At the rev-vdW-DF2 level, the reaction Ru(C2H5)Cp(CO)2(g) → Ru(s) + 3/2 C2H4(g) + 2 C2H2(g) + 2 CO(g) (remark: this method missed its lab check, putting depositions too far uphill) shows an E_elec(products) − E_elec(reactants) of 6.85 eV, a reaction free energy at 200 °C with each gas at 1 bar of 3.07 eV, a reaction free energy at 300 °C with each gas at 1 bar of 2.37 eV and a reaction free energy at 400 °C with each gas at 1 bar of 1.67 eV.
At the RPBE//rev-vdW-DF2 level, the reaction RhF6(g) + (CH3)3CNH2(g) → Rh(s) + CH3CCH(g) + HCN(g) + 6 HF(g) (remark: this method missed its lab check, putting depositions too far uphill) shows an E_elec(products) − E_elec(reactants) of -2.51 eV, a reaction free energy at 200 °C with each gas at 1 bar of -7.20 eV, a reaction free energy at 300 °C with each gas at 1 bar of -8.09 eV and a reaction free energy at 400 °C with each gas at 1 bar of -8.98 eV.